First-principles data

(010)-oriented ordered Mg0.5Zn0.5O surface (space group Pmc2_1), 5.6 Å film by PBEsol → surface energy per unit area 1.24 J/m^2